{"compound": "Fe₇Ni₈Ge₈", "space_group": "F4̄3m, cubic", "system": "compare: mixture", "method": "RPBE against the same mixture relaxed again", "energy above the competing-phase mixture (RPBE) [meV per atom]": 172}
{"compound": "Zr2TiVN4", "space_group": "R-3m", "system": "compare: mixture", "method": "RPBE against the same mixture relaxed again", "energy above the competing-phase mixture (RPBE) [meV per atom]": 90}
{"compound": "NiP", "space_group": "Pbca, orthorhombic", "system": "compare: mixture", "method": "RPBE against the same mixture relaxed again", "energy above the competing-phase mixture (RPBE) [meV per atom]": 16}
{"compound": "LiNiN", "space_group": "Pmc2₁, orthorhombic", "system": "compare: mixture", "method": "RPBE against the same mixture", "energy above the competing-phase mixture (RPBE) [meV per atom]": 219}
{"compound": "Pa₂Ni₉P", "space_group": "Immm, orthorhombic", "system": "compare: mixture", "method": "RPBE against the same mixture relaxed again", "energy above the competing-phase mixture (RPBE) [meV per atom]": 3}
{"compound": "Cu₃VO₄", "space_group": "I4̄2m, tetragonal", "system": "compare: mixture", "method": "RPBE against the same mixture relaxed again", "energy above the competing-phase mixture (RPBE) [meV per atom]": 99}
{"compound": "K₄Zr₃Se₆", "space_group": "R3̄m, rhombohedral", "system": "compare: mixture", "method": "RPBE against the same mixture relaxed again", "energy above the competing-phase mixture (RPBE) [meV per atom]": 144}
{"compound": "Ca₆PtGa₂", "space_group": "P6̄2m, hexagonal", "system": "compare: mixture", "method": "RPBE against the same mixture relaxed again", "energy above the competing-phase mixture (RPBE) [meV per atom]": 37}
{"compound": "HfGe", "space_group": "Fm-3m", "system": "compare: mixture", "method": "RPBE against the same mixture relaxed again", "energy above the competing-phase mixture (RPBE) [meV per atom]": 46}
{"compound": "TmTi₃₁C₃₂", "space_group": "C2/m, monoclinic", "system": "compare: mixture", "method": "RPBE against the same mixture relaxed again", "energy above the competing-phase mixture (RPBE) [meV per atom]": 25}
{"compound": "SrCa₂N₂", "space_group": "C2/m, monoclinic", "system": "compare: mixture", "method": "RPBE against the same mixture relaxed again", "energy above the competing-phase mixture (RPBE) [meV per atom]": 50}